Computed values

With rev-vdW-DF2, we obtain for BHCl2* dissociation to BHCl* + Cl* at the (211) surface of rhodium a length of the breaking Cl-B bond in the transition state of 2.32 Å, a ν_imag of the transition state (magnitude, slab frozen) of 174 cm-1, a q_Bader(ads) at the TS of -0.30 e and a zero-point vibrational energy correction to the forward reaction barrier of -0.03 eV.
With rev-vdW-DF2, we obtain for the reaction BCl3* → BCl2* + Cl* on Mo(110) a length of the breaking Cl-B bond in the transition state of 2.14 Å, a ν_imag of the transition state (magnitude, slab frozen) of 212 cm-1, a q_Bader(ads) at the TS of -0.97 e and a zero-point vibrational energy correction to the forward reaction barrier of -0.02 eV.